With r²SCAN+rVV10, we obtain for SrAg<sub>2</sub> (space group Imma, No. 74) a density of 6.73 g/cm³, an E<sub>compound</sub> − E<sub>competing</sub> phases of -46 meV/atom, a cohesion energy of 3.02 eV atom⁻¹ and a DOS at E<sub>F</sub> of 0.34 per eV per atom.
With DFT (r2SCAN), we obtain for Ta4NbMo3 (space group Pmmm) a net magnetization of 0.0 μ_B/atom.
Calculations on zinc-blende MgS with r²SCAN+rVV10 yield a formation energy per atom of -1.6 eV atom⁻¹. Experiment gives MgS (Fm-3m) a formation enthalpy of -79.4 kcal/mol (298 K).
With DFT (r2SCAN), we obtain for Nb<sub>3</sub>SbTe<sub>3</sub> (space group P6<sub>3</sub>/m, No. 176) a net magnetization of 0.0 μ_B/atom.